Computed values

Sr₂IrNi₃Sn₄ (P4̄m2), Co at the Ni position (Co_Ni) (4-fold site), substituted fraction x = 1/12 by DFT (r2SCAN) => substitution energy 0.64 eV
ZrTeS₄ (C2/m), freestanding sheet, 3-layer by MS-B86bl => ionization potential 5.81 eV
Pt₄Pd₅Zn₄ (I4/m) by DFT-PBEsol (remark: without LO-TO splitting) => top optical phonon 225 cm⁻¹
Cd2HgSeTe2 (P3m1), Sb substituting for Se (site 1 of 2), 1 in 6 by hybrid DFT (HSE06) (remark: doubtful: it includes the strain energy of another functional's geometry) => substitution energy 2.36 eV